MnNiTe₂ in R3̄m / PBEsol / net magnetic moment 0.83 μB per atom
CdHgTe₂ in Cm / r2SCAN+D3(BJ) (remark: doubtful: it includes the strain energy of another functional's geometry) / formation energy -0.35 eV per atom
Si₂CGe in R3m / GFN1-xTB (tight binding) / density of states within about 0.4 eV of the Fermi level 0.116 states/eV per atom
Nb₅VN₆ in P6̄ / r²SCAN / volume 11.1 Å³ per atom
Sn₃SiC₄ in P4̄3m / PBEsol / mean electronic relative permittivity 9.273 / long-wavelength refractive index (mean over directions) 3.045 / birefringence (extraordinary less ordinary index) 0.000
VOCl, two-dimensional structure / PBE / density of states within about 0.4 eV of the Fermi level 0.729 states/eV per atom / spin polarisation near the Fermi level 99.98 % / largest spin moment on one atom 1.507 μB
diamond cubic Si in Fd-3m, P substituting for Si, 1 in 32 / MACE-MPA-0 (machine-learned potential) / substitution energy -0.03 eV
TaW₃S₈ in Pmm2, substitutional Bi on the W site (site 3 of 3), 1 in 6 / r2SCAN+D3(BJ) / density of states within about 0.4 eV of the Fermi level 0.341 states/eV per atom
Cd₂PCl in P3m1, two-dimensional structure, 1 layer / PBEsol+D3 (remark: doubtful) / ionization potential 4.20 eV
GaS in R3̄m, neutral S monovacancy, under +2.4% of biaxial strain in the (0001) plane, 52-atom cell, S-rich / PBEsol+D3 (remark: doubtful: it includes the strain energy of another functional's geometry) / formation energy 3.46 eV
CsGeI3 in R3m / LDA+SOC / hole mass (harmonic mean over directions) 0.170 m_e
Ga5AlPN5 in Cm / PBEsol+D3 (remark: doubtful) / density of states within about 0.4 eV of the Fermi level 0.016 states/eV per atom
In₂Al₈P₅Sb₂As₃ in Cm / PBE / formation energy -0.39 eV per atom
MgCd2S3 in I-4m2 / PBE+D3 / calculated widest gap near the Fermi level 1.596 eV / calculated gap between filled and empty levels 1.596 eV
chalcopyrite MgSiN₂, (110)-oriented surface, 4.9 Å film / HSE06@PBE / electron affinity 2.70 eV
trigonal LiNbO₃ / PBEsol / static dielectric constant 38.4 [experimental value: static permittivity 28 (single crystal, along polar axis)]